{"formula": "the reaction CH3C(O)C(CH)CH2* + O* → CH2C(CH)C(CH2)O* + OH* on Ru(10-11)", "xc": "RPBE//rev-vdW-DF2", "remark": "the barrier may be too low, as DFT didn't follow the whole path", "energy barrier measured from the isolated adsorbed reactants [eV]": 1.25}